## zinc-blende Si₀.₅Ge₀.₅ (F4̄3m, cubic), silicon vacancy next to phosphorus substituting for silicon, an ordered alloy, charge 0, spin 1/2, about C1 symmetry, nucleus: Ge with 1 P at 2.44 Å and 2 Si at 2.48 to 2.49 Å, 3.48 Å from the atom with the most spin
r²SCAN on HSE06 geometries results
remark: the ground state is unsure; rough, as it's sensitive to the k-mesh; the isotropic part lacks core polarization
a_iso(⁷³Ge): -52.8 MHz
b(⁷³Ge) (hyperfine tensor with A∥ = a + 2b): -0.85 MHz